Computed values

r2SCAN+rVV10 predicts that the reaction N-Hf(NEtMe)3* + N2H4 → N-Hf(NEtMe)2(NHNH2)* + HNEtMe (co-reactant's ligand exchange; following N-H* + Hf(NEtMe)4 → N-Hf(NEtMe)3* + HNEtMe; the grafted Hf is bonded to one NH and one NH2 of the surface) on β-Si3N4(0001) bearing 6.0 NH2 groups and 6.0 NH groups per nm² (1.50 nm² slab cell) has a d_Hf-N (new bond, final state) of 2.03 angstrom.
r2SCAN+rVV10 gives the reaction RuO4 → RuO3* + O* at a full inhibitor layer of acetylacetone (enol) (bound by Hacac → C5H7O2* + ½ H2; 2.5 per nm²), less one molecule per cell, on clean ruthenium (0001) surface (lateral cell area: 1.57 nm²) a partial charge of the reacting O atom at the transition state from Bader analysis of -0.97 e.
DFT (r2SCAN) gives an O atom (bonded to 2 In and 2 Ga; to 2 In and 1 Ga without the defect; 3.14 Å from the defect) at an O vacancy holding one H (charge -1; as H on metal; the missing O was bonded to 2 In, 1 Ga and 1 Zn; nearest metals Ga at 2.1 Å, In at 2.1 Å, Zn at 2.4 Å, In at 2.5 Å and In at 3.6 Å) in amorphous indium gallium zinc oxide with an atomic ratio of In:Ga:Zn = 3:2:1 (remark: such values missed their lab check; a learned potential made the glass; metals trap two of the electrons, and in HSE06 such forms are almost never as stable as charge +1; includes a lasting rearrangement of the glass) an oxygen-17 quadrupolar coupling C_Q of 3.38 MHz and an EFG asymmetry parameter η of 0.70.
harmonic transition-state theory on r2SCAN+rVV10//rev-vdW-DF2 gives the reaction cyclo[CH2CH2CHCHCH]* → CpH* + H* on Si-terminated hexagonal MoSi2(10-11) (remark: the same calculation in rev-vdW-DF2 missed its lab check on barriers) a log10(k1/s⁻¹), forward step, T = 200 °C of 3.8, a log10(k1/s⁻¹), forward step, T = 300 °C of 5.6, a log10(k1/s⁻¹), forward step, T = 400 °C of 6.9 and a log10 of the reverse rate constant in s⁻¹ at 300 °C, per site at unit coverages of 3.1.
PBE0-D3(BJ)/SMD//B3LYP-D4 with 12 explicit outer waters gives the acid–base equilibrium [Ru(NH3)3(H2O)3]²⁺ ⇌ H⁺ + [Ru(NH3)3(OH)(H2O)2]⁺ in aqueous medium (remark: the same calculation in ωB97M-V/SMD missed its lab check; the method's mean absolute error on like measurements is 2.2 log units) an ionisation constant pKa at 25 °C of 8.3.
r2SCAN+rVV10 gives nonpolar orthorhombic Pbcn Hf0.5Zr0.5O2 co-doped with 3.12% Gd on the cation sublattice and 1.56% F on the anion sublattice (zero external stress, random alloy modelled by one Zr16Hf15GdO63F SQS) (remark: not checked against measurements) a relative energy (polar Pca2_1 phase = 0) of 92.0 meV per formula unit.
transition-state theory on optB88-vdW//r2SCAN+rVV10 predicts that the reaction O-H* + AlMe3 → O-AlMe2* + CH4 (AlMe3 = trimethylaluminium) at a full inhibitor layer of bis(dimethylamino)dimethylsilane (bound by SiMe2(NMe2)2 + H* → SiC4H12N* + C2H7N; 2.1 per nm²) on amorphous SiO2 with 4.1 OH/nm² (supercell area 1.45 nm², p_gas = 10 Pa) (remark: not checked against measurements; one patch of a glass that a learned potential made; the slab has a lower form; with estimated vibrations) has a log₁₀ of the net reaction rate per surface site (s⁻¹) at 150 °C, side reactions ignored of -1.4, a log₁₀ of the net reaction rate per surface site (s⁻¹) at 250 °C, side reactions ignored of -1.1 and a log₁₀ of the net reaction rate per surface site (s⁻¹) at 350 °C, side reactions ignored of -1.1.
ωB97X-D3(BJ) gives the reactant complex (RC) for the abstraction TiBr4(g) + H(g) → TiBr3(g) + HBr(g) (2S+1 = 2) a Ti-Br bond length (bond that breaks during the reaction) of 2.30 angstrom, a MBO(Ti–Br) for the bond broken during the reaction of 1.24, a hydrogen–bromine distance for the bond that the reaction forms of 3.78 angstrom and a Mayer bond order of the new H–Br bond made by the reaction of 0.00.
B2GP-PLYP-D3(BJ)//ωB97X-D3(BJ) gives gaseous BMe2(NHMe) (name: dimethyl(methylamino)borane) (remark: not checked against measurements) an IP_ad of 8.97 eV.
rev-vdW-DF2//r2SCAN+rVV10 gives the reaction O-H* + MoO2(acac)2 → O-MoO2(acac)* + Hacac (MoO2(acac)2 = bis(acetylacetonato)dioxomolybdenum) on model native oxide of Mo: a-MoO3, 4.1 OH nm⁻² (lateral cell area: 1.46 nm²) (remark: not checked against measurements; a structure isn't fully relaxed; one patch of a glass that a learned potential made) a reaction energy between isolated reactants and isolated products of -0.52 eV and an E_des of the gaseous product of 0.48 eV.
HSE06 (partly with r2SCAN force constants) + T-matrix and Boltzmann transport gives In on C's site in C (Fd-3m) (charge +1, 2 unpaired electrons, no free-carrier scattering, 1e20 defects/cm³) (remark: the same calculation in r2SCAN missed its lab check on dopants that give free carriers; leaves out scattering by the defect's spin or reorientation; rough, as its spin state depends on the k-points) a lattice thermal conductivity at 300 K with defect scattering from the mass difference only of 571 W/(m K) and a lattice thermal conductivity κL at 300 K including only the force-constant perturbation of the defect of 564 W/(m K).
r2SCAN+rVV10 gives a free-standing (110) film of 10 cation layers cut from zinc blende (F-43m) AlN (indexed on a 4.4 × 4.4 × 4.4 Å cell, 2×2 cell, with 5 H2O taken up on each face per 54 Å² cell) (remark: not checked against measurements) an average net cation charge from Bader analysis in cation layer 1 from the surface, mean of both surfaces of 2.45 e, an average net cation charge from Bader analysis in cation layer 2 from the surface, mean of both surfaces of 2.42 e, an average net cation charge from Bader analysis in cation layer 3 from the surface, mean of both surfaces of 2.40 e, an average net cation charge from Bader analysis in cation layer 4 from the surface, mean of both surfaces of 2.41 e and an average net cation charge from Bader analysis in cation layer 5 from the surface, mean of both surfaces of 2.41 e.